(100)-oriented C11H18CdO10 surface [P-1, #2], O-terminated, with H (out of CH2O), O, CH (out of CH2O), HO (out of CH2O), CHO (out of CH2O) and H beneath
functional: r²SCAN+rVV10
occupied surface-state energy relative to the VBM: 0.12 eV
mean of the two principal surface stresses (tension positive): 0.3 N/m

ZnCN2 [I-42d], (310) surface, ending in Zn over N, half a plane of C2N4, C, Zn, N and Zn
functional: r²SCAN
occupied surface-state energy relative to the VBM: 0.72 eV
unoccupied surface-state position below the conduction band edge: 0.41 eV
mean of the two principal surface stresses (tension positive): -0.7 N/m

(010)-oriented monoclinic CsSnCl3 surface, SnCl-terminated, with Cl, Cl and 2 Cs beneath
functional: r²SCAN+rVV10
occupied surface-state energy relative to the VBM: 0.54 eV
mean of the two principal surface stresses (tension positive): 0.2 N/m

(110)-oriented BaMoOF4 surface [Pbcm, #57], F-terminated, with Ba beneath
functional: r²SCAN+U
occupied surface-state energy relative to the VBM: 0.36 eV
mean of the two principal surface stresses (tension positive): 0.1 N/m

(11-1)-oriented NaInGe2O6 pyroxene surface, NaO-terminated, with Ge beneath
functional: r²SCAN
occupied surface-state energy relative to the VBM: 0.75 eV
mean of the two principal surface stresses (tension positive): -0.2 N/m

(11-20)-oriented beta-quartz SiO2 surface, terminated by half a layer of Si, with 2 O beneath
functional: r²SCAN
occupied surface-state energy relative to the VBM: 0.11 eV
unoccupied surface-state position below the conduction band edge: 0.18 eV
mean of the two principal surface stresses (tension positive): 2.8 N/m

(010)-oriented BaPbSi2O6 surface [Cmcm, #63], Ba-terminated, with 4 O beneath
functional: r²SCAN
occupied surface-state energy relative to the VBM: 0.12 eV
mean of the two principal surface stresses (tension positive): -0.5 N/m

(041)-oriented Sr3Fe2O5 surface [Cmmm, #65], terminated by half a layer of O, with SrO beneath
functional: r²SCAN+U
occupied surface-state energy relative to the VBM: 0.27 eV
mean of the two principal surface stresses (tension positive): 0.8 N/m